Calculated properties

| compound | case | theory | remark | result |
|---|---|---|---|---|
| anatase-type TiO2–GeO2 superlattice with (100) stacking | 2 and 1 cation planes in turn, stress-free, space group Imma, the ideal anatase cell's axes, single domain at 0 K and fixed strain | DFT (LDA) | the same calculation in r2SCAN+rVV10 missed its lab check | mean static permittivity 26.7; static permittivity normal to the layers 29.4; static permittivity along a 29.4; static permittivity along b 30.8; static permittivity along c 19.9 |
| anatase TiO2 with 1 B for Ti and 1 Ta for Ti in 16 formula units | lowest arrangement found, stress-free, space group P1, the ideal anatase cell's axes a ≤ b, single domain at 0 K and fixed strain | DFT (PBEsol) | the same calculation in r2SCAN+rVV10 missed its lab check; the cell is polar, so this may be a frozen ferroelectric's response | mean static permittivity 46.5; static permittivity along a 56.3; static permittivity along b 56.9; static permittivity along c 26.4 |
| ZrO2 in the monoclinic P21/c phase with cation-site fractions of 3.12% La and 3.12% Sc and a compensating O-site vacancy fraction of 1.56% | σ = 0, single SQS configuration, Zr30LaScO63 | r2SCAN+rVV10 | - | mean static permittivity (at fixed strain) 20.1; lowest principal static permittivity (at fixed strain) 16.8; middle principal static permittivity (at fixed strain) 21.2; highest principal static permittivity (at fixed strain) 22.3 |
| polar orthorhombic Hf0.5Zr0.5O2 doped with 3.12% Mg (cation-site basis) with both compensating (1.56%) and uncompensated (1.56%) vacancies on the O sites | σ = 0, single SQS configuration, Zr16Hf15MgO62 | DFT (r2SCAN) | not checked against measurements | mean static permittivity (at fixed strain) 24.5; mean optical permittivity 4.98; static permittivity along the long axis a (at fixed strain) 21.0; static permittivity along b (at fixed strain) 26.3; static permittivity along the polar axis c (at fixed strain) 26.2 |
| monoclinic (P21/c) Hf0.5Zr0.5O2 with Al on 6.25% of the cation sites, Ti on 3.12% of the cation sites and compensating vacancies on 1.56% of the O sites | stress-free, one quasi-random Zr15Hf14Al2TiO63 cell | r2SCAN+rVV10 | - | mean static permittivity (at fixed strain) 19.0; lowest principal static permittivity (at fixed strain) 15.6; middle principal static permittivity (at fixed strain) 19.4; highest principal static permittivity (at fixed strain) 21.9 |
| (Mg, W) co-doped monoclinic Hf0.5Zr0.5O2 (P21/c) with 6.25% Mg and 6.25% W on the cation sites | σ = 0, single SQS configuration, Hf14Zr14Mg2W2O64 | DFT (PBEsol) | - | mean static permittivity (at fixed strain) 20.5; lowest principal static permittivity (at fixed strain) 16.7; middle principal static permittivity (at fixed strain) 21.5; highest principal static permittivity (at fixed strain) 23.3 |
| Hf0.5Zr0.5O2 with the monoclinic P21/c structure, K acceptors on 6.25% of the cation sublattice, O-site vacancies (4.69%) providing charge compensation | σ = 0, single SQS configuration, Hf15Zr15K2O61 | r2SCAN+rVV10 | - | mean static permittivity (at fixed strain) 17.9; lowest principal static permittivity (at fixed strain) 15.2; middle principal static permittivity (at fixed strain) 19.1; highest principal static permittivity (at fixed strain) 19.3 |
| Hf0.5Zr0.5O2 in the tetragonal P42/nmc phase with 12.5% titanium substitution on the cation sublattice | epitaxially strained to the (111) plane of the polar phase at +2% biaxial strain, in its own lowest-energy orientation, single Hf14Zr14Ti4O64 SQS | DFT (r2SCAN) | the same calculation in r2SCAN+rVV10 missed its lab check; the tetragonal cell is distorted, and is tetragonal only on average; linear only in small fields | mean static permittivity (at fixed strain) 35.0; static permittivity normal to the film (at fixed strain, with its fourfold axis at about 55° to the film's normal) 33.4; lowest principal static permittivity (at fixed strain) 18.5; middle principal static permittivity (at fixed strain) 38.4; highest principal static permittivity (at fixed strain) 48.2 |